Calculated properties

ordered Si0.5Ge0.5C (P4/mmm, #123)
functional: RPBE
remark: doubtful
energy of mixing from GeC and SiC in the Fm-3m structure: 71.01 meV/atom